Q: What does revTPSS give for Al3InN6Sc2 (Amm2)?
A: The computed maximum gap around the Fermi energy is 0.620 eV and the computed highest occupied to lowest unoccupied eigenvalue gap is 0.620 eV.

Task: estimate the DFT-LDA result for a (111) slab of aluminum (Fm-3m) (9.3 Å film).
Answer: DOS near EF (about ±0.2 eV) 0.487 states/eV per atom